We ran r2SCAN meta-GGA on an O atom (bonded to 3 In and 1 Zn; 3.92 Å from the defect) at interstitial H (charge -1; as H on metal; nearest metals Zn at 1.7 Å, In at 1.9 Å, Zn at 2.5 Å, Ga at 2.9 Å and In at 3.2 Å) in amorphous 5:1:3 indium-gallium-zinc oxide (remark: such values missed their lab check; a learned potential made the glass; usually not the lowest form at this charge) and found that its ¹⁷O quadrupole coupling constant (C_Q) is 2.01 MHz and its quadrupolar asymmetry parameter ηQ is 0.65.
We ran HSE06 on r2SCAN geometries on an O atom (bonded to 4 In; 3.43 Å from the defect) at an O vacancy with one H 3.4 Å away (charge -1; as H on metal; the missing O was bonded to 3 In and 1 Zn; the metals nearest to the vacant site are In at 1.7 Å, In at 2.0 Å, In at 2.4 Å, In at 2.5 Å and Zn at 3.7 Å) in amorphous In-Zn-O with In:Zn = 5:1 (remark: such values missed their lab check; a learned potential made the glass; the structure isn't a minimum in HSE06; it may ionize in a larger cell; metals trap two of the electrons, and in HSE06 such forms are almost never as stable as charge +1) and found that its ¹⁷O quadrupole coupling constant (C_Q) is 0.96 MHz.